compound & space group & case & theory & r2SCAN molecular adsorption energy of H$_{2}$O [eV] \\
\hline
(111)-oriented Pt3 Si1 surface & Pm-3m, #221 & - & r2SCAN & -0.53 \\
(110)-oriented Bi1 Li2 Rh1 surface & F-43m, #216 & - & r2SCAN & -1.00 \\
(001)-oriented Bi11 Nd1 O1 Sb1 Se7 surface & Cm, #8 & - & r2SCAN & -0.94 \\
(111)-oriented B1 Ni12 Pd4 surface & Im-3m, #229 & - & r2SCAN & -0.62 \\
(001)-oriented Ir2 Pt2 Rh1 Ru1 surface & P2/m, #10 & - & r2SCAN & -0.27 \\
(001)-oriented Mo1 W1 surface & Cmme, #67 & - & r2SCAN & -0.62 \\
Sr6Ge2V3O16 & I4/mmm & (001) surface & r2SCAN & -0.82 \\
(111)-oriented Ca1 Ni7 Pt48 Sn1 Zn7 surface & F-43m, #216 & - & r2SCAN & -0.67 \\
(001)-oriented Au5 Hf12 Os4 Re5 surface & P4/mmm, #123 & - & r2SCAN & -0.29 \\
FeNiB & Fmmm & (111) surface & r2SCAN & -0.68 \\
(0001)-oriented Bi12 Ca2 Se21 surface & R-3, #148 & - & r2SCAN & -0.12 \\
(001)-oriented B1 Hf5 N4 surface & I4/m, #87 & - & r2SCAN & -0.82 \\
(112)-oriented Al1 Ni1 Pt6 surface & P4/mmm, #123 & - & r2SCAN & -0.69 \\
(101)-oriented Ni2 Pt10 Ti1 Zn3 surface & P4/mmm, #123 & - & r2SCAN & -1.05 \\
(001)-oriented B4 Sn2 Ta3 surface & Immm, #71 & - & r2SCAN & -0.09 \\
(001)-oriented Au2 Be3 Ir2 surface & I4/mmm, #139 & - & r2SCAN & -0.31 \\
(112)-oriented Co1 Ga1 Pt2 surface & I4/mmm, #139 & - & r2SCAN & -0.59 \\
(111)-oriented B1 C1 Nb1 Ta1 surface & Cmcm, #63 & - & r2SCAN & -1.04 \\
(131)-oriented B3 Lu1 Pt1 surface & Cmcm, #63 & - & r2SCAN & -1.01 \\
(101)-oriented Ir1 W1 surface & P4/mmm, #123 & - & r2SCAN & -0.72 \\
CsHg2 & Imma & (101) surface & r2SCAN & -0.48 \\
(120)-oriented Cu4 Ni7 Si1 surface & Pmmm, #47 & - & r2SCAN & -0.45 \\
Y2RhGe6 & Cmce & (001) surface & r2SCAN & -0.28 \\
(0001)-oriented Au2 Hf3 N2 surface & R-3m, #166 & - & r2SCAN & -0.30 \\